DFT results

crystal	space group	case	method	remark	result
Ni7Al	I4/mmm	(100) surface, 5.2 Å film	r²SCAN	-	average nearest-neighbor distance 2.428 angstrom; extent of the slab's atomic coordinates along the surface normal 3.618 angstrom; shortest interatomic distance 2.410 angstrom
cubic P1 Pd2	Fm-3m	(111)-oriented surface, 13.0 Å film	AM05	-	E_vac − EF 4.3 eV
TaNb2Mn3	P4/mmm	(110) surface, 8.6 Å film	PBEsol	-	density of states within about 0.2 eV of the Fermi energy 0.837 states/eV per atom; spin polarization near the Fermi level -25.92 %; largest atomic spin magnetic moment 1.395 Bohr magnetons
Mg4Ag5Zn	-	(110) film, about 9 Å thick, with Cd for the outermost Mg	PBEsol	-	average nearest-neighbor distance 2.770 angstrom; height difference Δz between the highest and lowest atoms 7.121 angstrom; shortest interatomic distance between a substituted site and the remainder of the film 2.835 angstrom
AgAl	Fmm2	Au substituting for Ag (site 2 of 4), 1 in 12	LDA	doubtful: it includes the strain energy of another functional's geometry	ΔE_sub -0.6 eV
cubic Ag4 La1 Sn1	F-43m	V_Sn⁰, 24-atom cell	OFR2	-	density of states within about 0.4 eV of the Fermi energy 0.248 states/eV per atom
tetragonal Ba2 In3 Sn1 Zn4	P-4m2	Al_Zn (site 2 of 3), 1 in 16	WC	-	density of states within about 0.4 eV of the Fermi energy 0.408 states/eV per atom
trigonal Hf3 S4 Se2	P31m	-	DD-PBE0+SOC	-	computed maximum gap around the Fermi energy 1.425 eV; computed occupied-unoccupied gap 1.425 eV